otherwise clean Si(001)-2×1, with its top layer of Ge, reaction CH2* → CH* + H* (decomposition of an adsorbed fragment; the group's H moves to a surface Ge atom that is three or more bonds from its site) bridging neighbouring atoms of two dimers in one row (Ge and Ge), 2.36 nm² cell | RPBE//r2SCAN+rVV10 (remark: not checked against measurements; a state with two lone dangling bonds may have a lower, spin-polarized form; the surface rearranged as it relaxed) | reaction energy (E_products − E_reactants) 1.69 eV
the reaction CH2CO* → CH2* + CO* on Ir(100) | RPBE//rev-vdW-DF2 (remark: not checked against measurements) | surface reaction energy ΔE, each adsorbate in its own cell -0.98 eV
amorphous Si3N4 with surface concentrations [F] = 4.3 nm⁻² and [NH] = 4.3 nm⁻², etch step (*N)2(*NH)SiF + HF(g) + HF(g) → (*N)(*NH)SiF2 + *NH + HF(g) (HF breaking the Si-N back bond (to *N), with a second HF as the proton's relay), Si site with initial bond lengths Si-F 1.59 Å and Si-N 1.69, 1.80, 1.84 Å, breaking the 1.80 Å bond, 1.16 nm² cell | RPBE//r2SCAN+rVV10 (remark: not checked against measurements; its edge-sharing tetrahedra may be unusually reactive; one patch of a glass that a learned potential made; one site of one small amorphous model; the surface is metastable, as it has a lower form) | adsorbed product complex energy with respect to the isolated reactants 0.04 eV
dissociation of adsorbed N2H4 into adsorbed NH2NH and H on Mo(321) with 1.2 preadsorbed ethylbenzene molecules per nm², 1.67 nm² cell, PhEt: ethylbenzene | RPBE//rev-vdW-DF2 (remark: not checked against measurements) | surface reaction energy ΔE, each adsorbate in its own cell -1.10 eV
reaction SiH4* → SiH3* + H* on Si-terminated CoSi2(111) precovered with 6.3 CH2CHCH2 per nm², supercell area of 1.12 nm² | RPBE//rev-vdW-DF2 (remark: not checked against measurements; the surface itself rearranges; the layer rearranges into a higher form than its reference, and a lower one may exist; the search may have missed a lower arrangement of the layer) | surface reaction energy ΔE, each adsorbate in its own cell 0.85 eV
non-crystalline WO3, reaction W-O + HCl → W-Cl + H-O of one molecule with one W-O bond, 1.69 Å W–O, a typical choice, attacked W with 5 O around it, leaving O with 1 W around it | r2SCAN on r2SCAN+rVV10 geometries (remark: the same calculation in r2SCAN+rVV10 missed its lab check on reaction energies; a learned potential made the glass; its cells are open ones, with large voids; the search is unsure in glasses with a metal; the attacked bond doesn't fully break) | E(product) − E(empty glass) − E(free molecule) 0.07 eV
α-cristobalite SiO2(101) with single silanols (one OH per surface Si) at 4.9 per nm², reaction O-SiMe3* + Zr(NMe2)4 → O-Zr(NMe2)3* + SiMe3(NMe2) (inhibitor's displacement; following O-H* + SiMe3(NMe2) → O-SiMe3* + HNMe2; the grafted Si is bonded to one O of the surface), 1.63 nm² supercell | RPBE//r2SCAN+rVV10 (remark: not checked against measurements; other bonds change too) | energy of the separated products relative to the separated reactants -0.87 eV | product-complex energy relative to the separated reactants (products adsorbed, not yet desorbed) 1.06 eV
hydroxylated β-Ga2O3(010) surface (5.8 terminal OH nm⁻², 5.8 bridging OH nm⁻²), reaction O-H* + In(acac)3 → O-In(acac)2* + Hacac (first ligand exchange), 1.37 nm² supercell | HSE06-D3(BJ)//r2SCAN+rVV10 (remark: not checked against measurements) | energy of the separated products relative to the separated reactants -0.95 eV | reaction energy for the lowest-energy site found, between separated reactants and separated products -1.34 eV | product-complex energy relative to the separated reactants (products adsorbed, not yet desorbed) -1.57 eV | energy cost of desorbing the gaseous product from the surface 0.61 eV
surface reaction Pt(CH2CHCH2)2* + O* ⟶ Pt(CH2CHCH2)* + CH2CH(CH2)O* on the Pt(111) slab | RPBE//rev-vdW-DF2 (remark: this method puts whole depositions too far uphill) | surface reaction energy ΔE, each adsorbate in its own cell -0.14 eV
reaction Al(C2H5)2(Cp)* → Al(C2H5)2* + (Cp)* on Al-terminated Ni2Al3(10-11) | r2SCAN+rVV10//rev-vdW-DF2 (remark: this method puts whole depositions too far uphill; an adsorbate's ring lies on the surface, and has nearly left its metal) | surface reaction energy ΔE, each adsorbate in its own cell -0.53 eV
step RuCl2(CO)3(ad) + Al(ad) → RuCl(CO)3(ad) + AlCl(ad) on the Al/Ru termination of RuAl(110) | optB88-vdW//rev-vdW-DF2 (remark: this method puts whole depositions too far uphill) | surface reaction energy ΔE, each adsorbate in its own cell -1.07 eV
HfSi(210) surface reaction CH3F* → CH3* + F* (Si-terminated slab, cell edges b < c < a) | r2SCAN+rVV10//rev-vdW-DF2 (remark: not checked against measurements) | surface reaction energy ΔE, each adsorbate in its own cell -1.82 eV